First-principles data

| Formula | Space group | Case | Theory | Remark | Result |
|---|---|---|---|---|---|
| HfO2 on Si(001) | - | O atom (bonded to 2 Si at 1.72 to 1.74 Å and 1 Hf at 2.24 Å; at the interface) in a stack | HSE06 | one small model of the interface | IAO-derived net atomic charge q(O) in the ground state -0.84 e |
| gaseous TeHBr | - | name: bromohydridotellurium | ωB97M-V//ωB97X-D3(BJ) | not checked against measurements | vertical ionization energy 8.80 eV; adiabatic ionisation potential (AIP) 8.76 eV; vertical first electron affinity 0.79 eV; adiabatic electron affinity 1.85 eV; anion VDE 2.76 eV |
| the reaction CCCCC* → CCCC* + C* on Si-terminated tetragonal MoSi2(112) | - | - | optB88-vdW//rev-vdW-DF2 | the same calculation in rev-vdW-DF2 missed its lab check; the surface itself rearranges | energy barrier for the surface reaction from the adsorbed initial state 1.85 eV |
| the aqueous equilibrium [Cu(C3H3O4)(H2O)4]⁺ ⇌ [Cu(C3H2O4)(H2O)3] + H2O + H⁺ | - | ligand, in any protonation state: malonate | PBE0-D3(BJ)/SMD//B3LYP-D4 with no outer waters and a literature proton hydration energy | the same calculation in ωB97M-V/SMD missed its lab check; the method's mean absolute error on like measurements is 4.1 log units | pKa value at 25 °C -1.2 |
| pristine (0001) facet of α-phase Al₂O₃ | - | C atom (in C3H5O2; bonded to 3 H and C) of reacted EtCOOH (split into C3H5O2 (on Al) and H (on O)), adsorbed at an areal density of 0.73/nm² | r²SCAN on r²SCAN+rVV10 geometries | other products may be lower | Q_Bader of C (ground state) 0.02 e; final-state partial charge on C from Bader analysis, including the charge of the core hole -1.11 e; gain in QTAIM electron population of the adsorbate due to the core hole (exaggerates the charge transfer) 0.06 |
| low-density amorphous structure of InGaZnO₄ at 5.24 grams per cubic centimetre | - | 11 O atoms (those within 4 Å of the defect) at interstitial H (charge -1; as H on metal; nearest metals Zn at 1.6 Å, Zn at 1.7 Å, Ga at 2.7 Å, Zn at 3.1 Å and In at 3.1 Å) | r2SCAN | not checked against measurements; a learned potential made the glass; usually not the lowest form at this charge; without the cell's charged background, about 0.2 eV higher per unit of positive charge | mean initial-state ΔE_B(O 1s) relative to the same atoms with no defect -0.11 eV |
| pseudomorphic Nb bilayer on the W(110) surface | - | - | r²SCAN+rVV10 | the added element's arrangement is assumed | WF 4.84 eV |
| Ba-doped, O-deficient tetragonal Hf₀.₅Zr₀.₅O₂ (P42/nmc) with Ba on 6.25% of cation sites and compensating vacancies on 3.12% of O sites | - | on a (001) polar-phase template at +2% epitaxial strain, in its own energetically favored orientation, one Hf₁₅Zr₁₅Ba₂O₆₂ quasirandom configuration | PBEsol | not checked against measurements; the tetragonal cell is distorted, and is tetragonal only on average | minimum pseudocubic lattice parameter 5.057 Å; intermediate pseudo-cubic cell parameter 5.134 Å; largest pseudocubic lattice parameter 5.392 Å |
| Mo(110) slab with a p(2×1) array of O adatoms in threefold-coordinated hollows (½ monolayer) | - | Cl atom (bonded to Ta, and to 2 Mo of the surface; one of 2 alike) of intact adsorbed TaCl5, adsorbed at an areal density of 0.89/nm² | PBEsol ΔSCF on r²SCAN+rVV10 geometries | its lab check passed, but had no case like this; at best metastable, as a reacted form is lower | Cl 2p3/2 core-level binding energy (CLBE, Fermi-level reference, aligned to one measured peak) 198.94 eV |
| structurally rearranged amorphous Si₃N₄ surface bearing NH₂ and NH groups | - | one impact of a neutral 25 eV Ar atom, incident along the normal, aimed at a point 0.1 Å from the highest Si atom, on a line that passes 0.60 Å from H 0.7 Å above the top and 0.66 Å from N at the top, slab at 0 K | PBEsol on r²SCAN geometries | not checked against measurements; a longer run might end differently; one trajectory, not a mean; a learned potential made the glass | net energy change of the relaxed slab plus any departed species at rest, relative to the pristine slab and the free projectile 3.13 eV |
| HF₂⁻-mediated Si–N bond breaking in the Si(NH₂)₃-NHSi(OH)₃ cluster model of silicon nitride in water | - | 1 M etchant, 3 more waters treated explicitly, associative channel | ωB97M-V/SMD//B3LYP-D4 | this method missed its lab check | electronic energy of adduct INT3 minus the sum of the electronic energies of the isolated reactants -88.4 kJ/mol; TS4 electronic energy relative to infinitely separated reactants (Si-N bond scission) -80.2 kJ/mol; E_el(product complex) − E_el(separated reactants) -136.8 kJ/mol |
| (2×1)-reconstructed Si(100) surface with each dimer atom capped by a single H | - | etch step (*Si)2(*SiH)SiH + H(g) → (*Si)(*SiH)SiH2 + *Si (H• breaking the Si-Si back bond; doped with P; P in place of a subsurface Si, two bonds from the site), simulation cell of 1.18 nm² | HSE06-D3(BJ)//r²SCAN+rVV10 | a state is metallic, and so sensitive to the k-mesh; its electronic state is in doubt; its k-points omit Γ, so the gap may be too wide | calculated gap between the highest occupied and lowest unoccupied levels of the thin slab before reaction, including surface states 0.00 eV |
| B2 RuAl | Pm-3m | Sb on Al's site | r2SCAN | not checked against measurements | defect relaxation volume 6.2 Å3; biaxial strain coefficient of the formation energy, (001) plane, tensile strain positive -91 meV/%; slope of defect formation energy vs. axial tensile strain, uniaxial stress in the [100] direction -31 meV/% |
| TiO₂ in the rutile structure with Y on 1 of the Ti sites and Cl on 1 of the O sites in 8 formula units | - | most stable ordering identified (Cm), optimized at zero stress | PBEsol | not checked against measurements | lowest Γ-point optical phonon frequency (24-atom cell, no LO-TO splitting) 31 cm^-1; Gamma-point frequency of the top optical branch (24-atom cell, nonanalytic term omitted) 805 cm^-1 |
| a-SiCN:H (21 at.% H, Si₄₆N₃₂C₂₆H₂₈) | - | reaction Si-C + NH3 → Si-NH2 + H-C of one molecule with one Si-C bond, one bond chosen for product stability, 1.91 Å long, coordination 2 N + 2 C at the attacked Si and 1 H + 3 Si at the leaving C, angles to the bond at that C 84°, 114°, 122° | r²SCAN+rVV10 | this method missed its lab check on reaction energies; the glass is a bond-switching model; this glass's gap and easiest reactions may be those of defects | energy change on reaction, starting from the free gas and the gas-free glass (negative when favoured) -1.09 eV |
| cleavage of the SiH-Si backbond by OH⁻ in water at a corner of the H-capped Si10 cage model of Si(111) | - | with 3 extra water molecules treated explicitly, 1 mol L⁻¹ etchant, direct pathway involving no adduct | LC-ωPBE-D3(BJ)/SMD//B3LYP-D4 | this method missed its lab check; the change with temperature is unreliable | log10 of the per-bond transition state theory rate in s⁻¹ at 80 °C in 1 M etchant -0.2 |